DFT results

the gas-phase ion-pair formation e⁻ + InHMeCl → InHCl⁺ + CH3⁻ + e⁻ | ωB97M-V//ωB97X-D3(BJ) (remark: not checked against measurements) | 0 K thermochemical threshold energy 10.03 eV
the reaction C2H2* → CHC* + H* on Al-terminated θ-CuAl2(001) precovered with 13.7 O per nm², 1.46 nm² cell | harmonic transition-state theory on RPBE//rev-vdW-DF2 (remark: the layer has a lower arrangement that the search missed; the surface itself rearranges; counts from the reactant's rearranged layer; may include a further rebuilding of the surface) | log10 of the reactive sticking coefficient at 300 °C, neglecting site blocking by the layer -19.9
Cu3Au-type ZrIr3 | PBEsol + Boltzmann transport (remark: the same calculation in r2SCAN missed its lab check) | phonon-limited electrical resistivity at 295 K 9.74 μΩ cm | phonon-limited electrical resistivity at 373 K 12.3 μΩ cm | phonon-limited electrical resistivity at 673 K 22.0 μΩ cm
the gas-phase dissociative electron attachment e⁻ + GaOI → GaO⁻ + I | PBE0-D3(BJ)//ωB97X-D3(BJ) (remark: not checked against measurements) | 0 K thermochemical threshold energy 0.14 eV
monoclinic hafnia (P2_1/c), Re dopant on a Hf site, net spin 1 μB at charge -2 and 0 μB at charge -3, in a metastable form at charge -2 | DFT-HSE06 (remark: one charge is never the lowest (negative U); the host also self-traps holes; such values missed their lab check) | emission FWHM at 0 K for hole capture in charge state -3 0.49 eV
β-Ga2O3 (C2/m), Cu on Ga's site, on the 4i site with 6 O neighbours at a mean 2.00 Å | DFT-r2SCAN (remark: this charge state isn't settled) | copper Bader net charge at a total defect charge of +2 1.53 e
an isolated pair of neutral C and Ba atoms, lowest electronic state found | scalar-relativistic r2SCAN | E_HOMO at R = 1.6 Å -3.81 eV | E_HOMO at R = 1.8 Å -3.34 eV | E_HOMO at R = 2 Å -2.76 eV
cobalt disilicide (Fm-3m), self-supporting film (orientation (111), thickness 0.61 nm), 6 atomic layers, both faces Si-terminated and cut 0.77 Å above the next Co layer, with 8.2 F atoms/nm² adsorbed in an ordered layer on the top face, 300 K, current along [1-21] | RPBE on rescaled r2SCAN geometries (remark: not checked against measurements) | ballistic-limit G/W 4.26 G₀/nm | area-specific ballistic conductance G_bal/A 0.531 ×10¹⁵ S/m² | ballistic conductance per unit area relative to bulk 0.665 | conductivity ratio σ/σ_bulk assuming equal, constant relaxation times 0.628 | ballistic conductance relative to the clean film along the same crystal direction 0.527
YI2⁻ + OH channel of dissociative attachment to YI2(OH) in the gas phase | ωB97M-V//ωB97X-D3(BJ) (remark: not checked against measurements) | 0 K thermochemical threshold energy 3.84 eV
NbAl3 (I4/mmm), O trapped at a vacancy of Nb, O next to 4 Al | DFT-r2SCAN | energy quantum of the softest of the three localised oxygen vibrations with the host held fixed 40 meV | ħω_2 of O in the frozen host (ω1 ≤ ω2 ≤ ω3) 40 meV | highest vibrational mode energy ħω of O (host atoms fixed) 40 meV
reaction Zn(Me-amd)* → Zn* + Me-amd* on Rh(111), Me-amd: N,N'-dimethylacetamidinate | rev-vdW-DF2 | length of the breaking Zn-N bond in the transition state 2.41 Å | modulus of the imaginary harmonic frequency of the transition structure on a rigid slab 48 cm-1 | net adsorbate charge at the transition state from Bader analysis 0.07 e | ZPE difference between transition state and initial state -0.01 eV
the aqueous conversion of [Hf(C6H4O2)(OH)4]²⁻ (octahedral, singlet, ligand bound by 2 phenolic O) to [Hf(C6H5O2)(OH)5]²⁻ (octahedral, singlet, ligand bound by 1 phenolic O, protonated at phenolic O), balanced by liquid water; ligand, in any protonation state: catecholate | PBE0-D3(BJ)/SMD//B3LYP-D4 with no outer waters (remark: not checked against measurements) | standard Gibbs energy difference (products − reactants) at 25 °C 27.0 kJ/mol
MgO (Fm-3m), Ag on Mg's site, in its lowest form at each charge | DFT-HSE06 (remark: the supercell may bias an open shell's anisotropy; not checked against measurements) | E_f(strained) − E_f(unstrained) for q = +1 at EF = E_VBM, hydrostatic ΔV/V0 = -1.5% 92 meV | E_f(strained) − E_f(unstrained) for q = +1 at EF = E_VBM, hydrostatic ΔV/V0 = +1.5% -87 meV | formation energy shift for q = +1 at EF = EV under -2% in-plane biaxial strain on (001), energetically preferred orientation 238 meV | formation energy shift for q = +1 at EF = EV under +2% in-plane biaxial strain on (001), energetically preferred orientation -110 meV | change in defect formation energy at -1% strain under uniaxial stress along [110] for charge state +1, most favorable orientation, Fermi level at the VBM 72 meV | change in defect formation energy at +1% strain under uniaxial stress along [110] for charge state +1, most favorable orientation, Fermi level at the VBM 7 meV
H-free a-SiO_xC_y with 9 at.% C (cell composition Si42C10O64), one NO molecule, at one cell's bottleneck, centred 2.82 Å from the nearest atom of the undisturbed glass, closest contact N to O 2.87 Å | rev-vdW-DF2 on r2SCAN+rVV10 geometries (remark: not checked against measurements; the glass is a bond-switching model; the search can miss sites where the gas takes an electron or reacts; what the saddle joins is unconfirmed; the top is approximate, as no saddle converged) | gas permeation barrier, taken as the maximum insertion energy along the easiest path through the glass with respect to the free gas -0.14 eV | diffusion barrier (highest point on the lowest-barrier path through the glass, relative to the lowest-energy site) 0.19 eV
individual molybdenum adatom on the surface of monolayer 1T-HfS2 | rev-vdW-DF2 (remark: the same calculation in r2SCAN+rVV10 missed its lab check on metal adatoms) | adatom binding energy relative to the free atom (negative = bound) -4.084 eV
Mo(HF)N(ads) on β-Mo2N(001) (Mo/N-term.) | r2SCAN+rVV10//rev-vdW-DF2 (remark: the same calculation in rev-vdW-DF2 missed its lab check; some starts fell apart, so it may be short-lived) | reaction energy to form it from solid molybdenum and gaseous HF, NH3 and H2 0.61 eV
gas-phase ion-pair formation e⁻ + Htriaz → CH3CHNNNHCH(CH3)2⁺ + CH3⁻ + e⁻, parent molecule: 1,3-diisopropyltriazene | r2SCAN-D4//ωB97X-D3(BJ) (remark: not checked against measurements) | 0 K thermochemical threshold energy 9.03 eV
bare RuAl(110), Cl atom (bonded to Al and 2 Ru of the surface) of reacted SiCl2 (split into ClSi (on Al and Ru) and Cl (on Al and Ru)), coverage 1.00 per nm² | PBEsol ΔSCF on r2SCAN+rVV10 geometries (remark: not checked against measurements; other products may be lower) | Cl 2p3/2 binding energy shift relative to Cl bonded to Si in gas-phase SiCl2 (work function of the adsorbate-free surface added) -2.40 eV
the aqueous cleavage of the Si-Si bond of Si(OH)2F-SiH3 (a cluster model of silicon) by HF, 3 further explicit waters, etchant at 1 mol/L, an alternative to the lowest path found, associative path | LC-ωPBE-D3(BJ)/SMD//B3LYP-D4 (remark: this method missed its lab check) | free energy of activation ΔG_act (25 °C, max. rise from reactants or any prior minimum) 103.9 kJ/mol
LaF3(0001), ligand transfer F* + SiBr4 → Br* + SiFBr3, which hands Br to a top La atom (originally bonded to 9 F), 1.33 nm² cell | RPBE//r2SCAN+rVV10 (remark: r2SCAN+rVV10 missed its lab check on barriers) | forward activation barrier starting from the adsorbed reactant 0.65 eV | transition state energy with respect to the separated reactants 0.99 eV | Ea,rev (from the adsorbed products) 1.06 eV | Ea,overall (largest rise from any state to a later one, incl. desorption) 0.99 eV
dimerized Si(100) (2×1) fully covered by OH/H pairs, one per dimer, with the OH groups in line along one side of the row, C atom (bonded to 3 H and In; one of 3 alike) of intact adsorbed InMe3, coverage 0.85 per nm² | HSE06 ΔSCF on r2SCAN+rVV10 geometries (remark: its lab check passed, but had no case like this) | C 1s core ionization energy (relative to the vacuum level of the surface with no adsorbate, calibrated using one experimental peak) 287.55 eV
the gas-phase abstraction SiH3N(CH3)2 + H → SiH2N(CH3)2 + H2 | ωB97X-D3(BJ) | first reactant's reacting Si–H bond length 1.49 Å | Mayer bond order of the reacting Si-H bond in the first reactant 0.95 | atomic charge of Si in the first reactant from Hirshfeld population analysis 0.34 e
the gas-phase dissociative electron attachment e⁻ + SiHFClI → SiFClI + H⁻ | PBE0-D3(BJ)//ωB97X-D3(BJ) (remark: not checked against measurements) | 0 K thermochemical threshold energy 3.06 eV
a-Si3N4 surface bearing 4.3 NH2 groups and 4.3 NH groups per nm², reaction N-H* + Ru(tmm)(CO)3 → N-Ru(CO)3(tmm·H)* (Ru(tmm)(CO)3 = tricarbonyl(trimethylenemethane)ruthenium) at a full inhibitor layer of butylamine (bound by BuNH2 → C4H11N*; 1.7 per nm²), 1.16 nm² cell | ωB97M-V//r2SCAN+rVV10 (remark: not checked against measurements; its edge-sharing tetrahedra may be unusually reactive; one patch of a glass that a learned potential made; other bonds change too; the slab has a lower form) | ΔEr for forming the adsorbed products from the non-interacting reactants -0.78 eV